rev-vdW-DF2 run on monoclinic Cl6GaSc (space group C2) finished: reciprocal of the direction-averaged inverse hole effective mass = 1.629 m0, optical transition energy (median) = 8.020 eV
HSE12 run on monoclinic Cl4In2RbTl (space group P2/m) finished: theoretical lowest direct bandgap = 2.940 eV
MACE-MPA-0 (machine-learned potential) run on Mg4S2SeTe (space group P3m1), -1% biaxial strain in the (0001) plane finished: V/N = 26.6 A^3/atom
GW (G0W0@HSE06) run on monoclinic AlAs7Ga2In5P (space group Pm), (100) plane strained biaxially by -1.5% finished: theoretical energy band gap = 0.93 eV
HSE06 run on tetragonal CuSb2Sr (space group P4/nmm) finished: density of states N(E) averaged over approximately EF ± 0.2 eV = 0.358 states/eV per atom
SCAN run on tetragonal ordered Hf0.75Ti0.25O2 (space group P-4m2), using the Hf3ZrO8 cell parameters finished: reciprocal of the direction-averaged inverse hole effective mass = 1.518 m0
r2SCAN run on Fr2PdF5 (space group P4/mmm) finished: enthalpy of formation = -2.34 eV/atom
MS1 run on tetragonal silver indium selenide (AgInSe2) (space group P4/mmm) finished: density of states N(E) averaged over approximately EF ± 0.4 eV = 0.389 states/eV per atom